Compound, Space group, Case, Method, "⟨d(Si–P)⟩ (defect Si, 4 neighbors, 64-site cell, 1 k-point) [Å]"
zinc blende GaP, F-43m, "Zn-Si pair (ZnGa–SiGa), defect charge 0, Cs point symmetry", HSE06 at r2SCAN's lattice, 2.280